First-principles data

According to r²SCAN, intermetallic Sr<sub>2</sub>Pt<sub>3</sub>Zn (P6<sub>3</sub>/mmc, hexagonal) has a wavelength (dip in reflectance) of 660 nm and a reflectance (dip in reflectance) of 46 %.